compound	symmetry	case	method	remark	E$_{surf}$ [J m-2]	measured
alpha-cristobalite silicon(IV) oxide	P4$_3$2$_1$2, no. 96	(100) slab, film 12.6 angstroms in thickness	PBE+D3(BJ)	doubtful: it includes the strain energy of another functional's geometry	2.07	SiO2 (phase not stated): mean surface energy 0.287 J/m²
L12 Mg$_3$Sn	-	(111) slab, film 12.8 angstroms in thickness	PET-OMAD-S (machine-learned potential)	-	0.56	-
MoP	P63/mmc	(10-10) surface, 11.0 Å film	DFT-LDA	-	1.81	-
magnesium monoxide (MgO)	-	(001) slab, film 16.8 angstroms in thickness	PBE+D3	-	1.41	surface energy 1.15 J/m² (rock-salt, (001) face)
IrCoSi$_2$	P2$_1$, no. 4	(001) slab, film 18.5 angstroms in thickness	DFT-LDA	doubtful: it includes the strain energy of another functional's geometry	2.10	-
B19 MoIr	Pmma	(110) surface, 4.7 Å film	PET-OMat-S (machine-learned potential)	-	2.91	-
In$_2$GaP$_2$As	Imm2, no. 44	(010) slab, film 18.3 angstroms in thickness	DFT-LDA	-	0.81	-
Cd$_3$In	R$\bar{3}$m, no. 166	(10$\bar{1}$0) slab, film 4.8 angstroms in thickness	MACE-MPA-0 (machine-learned potential)	-	0.37	-
CaZn$_2$As$_2$	P$\bar{3}$m1, no. 164	(10$\bar{1}$1) slab, film 9.7 angstroms in thickness	PET-OMAD-S (machine-learned potential)	-	0.83	-
Fe$_2$Ni$_3$	C2/m, no. 12	(100) slab, film 10.8 angstroms in thickness	PET-OMat-S (machine-learned potential)	-	2.31	-
In$_4$AlAs$_2$Sb$_3$	Cm, no. 8	(010) slab, film 6.7 angstroms in thickness	PET-MAD-S 1.6 (machine-learned potential)	-	0.56	-
RuNiCu$_3$	I4mm, no. 107	(110) slab, film 7.1 angstroms in thickness	DFT (PBEsol)	-	2.26	-
CrMo3C2N2	P-6m2	(11-20) surface, 7.1 Å film	PET-OMAD-S (machine-learned potential)	-	2.80	-
tungsten dinitride (WN$_2$)	P$\bar{6}$m2, no. 187	(11$\bar{2}$0) slab, film 5.8 angstroms in thickness	DFT (PBEsol)	-	3.70	-
Pb$_5$Se$_3$Te$_2$	C2/m, no. 12	(100) slab, film 19.4 angstroms in thickness	revPBE	doubtful: it includes the strain energy of another functional's geometry	0.31	-
CdMn$_3$Te$_4$	P$\bar{3}$m1, no. 164	(10$\bar{1}$0) slab, film 3.7 angstroms in thickness	RPBE	not the ground state; doubtful: it includes the strain energy of another functional's geometry	0.33	-
TaAs	I41md	(110) surface, 3.6 Å film	DFT (PBE)	-	1.73	-
Ni$_2$Ge$_3$	P$\bar{3}$m1, no. 164	(10$\bar{1}$0) slab, film 10.5 angstroms in thickness	SevenNet-l3i5 (machine-learned potential)	-	0.75	-
Fe$_2$CoNi	P4/mmm, no. 123	(110) slab, film 8.1 angstroms in thickness	MACE-MPA-0 (machine-learned potential)	-	2.17	-
Ga$_3$PSb$_2$	Imm2, no. 44	(100) slab, film 4.2 angstroms in thickness	r2SCAN meta-GGA	-	0.49	-
KNi2Se2	I4/mmm	(100) surface, 5.8 Å film	MACE-MPA-0 (machine-learned potential)	-	0.27	-
4H-Ag	P63/mmc	(0001) surface, 11.7 Å film	DFT (PBE)	-	0.76	Ag (Fm-3m): mean surface energy 1.14 J/m² (crystal-vapour)
W$_2$MoSi$_6$	C2/m, no. 12	(001) slab, film 8.9 angstroms in thickness	r2SCAN meta-GGA	-	2.92	-
SnHfS3	Pnma	(010) surface, 7.4 Å film	DFT-LDA	-	0.70	-
WGeSi	I4mm, no. 107	(110) slab, film 9.3 angstroms in thickness	SevenNet-l3i5 (machine-learned potential)	-	1.57	-
CuPt-ordered InGaAs$_2$	-	(11$\bar{2}$0) slab, film 8.4 angstroms in thickness	PET-OMat-S (machine-learned potential)	-	0.45	-
Hf3TiC4	P4/mmm	(110) surface, 9.1 Å film	PET-MAD-S 1.6 (machine-learned potential)	-	1.81	-
MgZn$_5$O$_6$	P31m, no. 157	(10$\bar{1}$0) slab, film 4.9 angstroms in thickness	DFT (PBEsol)	-	1.09	-
Na$_2$CuInP$_2$	P$\bar{4}$m2, no. 115	(001) slab, film 21.3 angstroms in thickness	PET-OMat-S (machine-learned potential)	-	0.22	-
NbV	Cmmm	(100) surface, 6.4 Å film	MACE-MPA-0 (machine-learned potential)	-	2.22	-
hafnium zirconate (HfZrO$_4$)	Pc, no. 7	(010) slab, film 5.0 angstroms in thickness	DFT (PBEsol)	-	1.70	-
TiNbGe$_4$	F222, no. 22	(110) slab, film 8.7 angstroms in thickness	SevenNet-0 (machine-learned potential)	-	1.14	-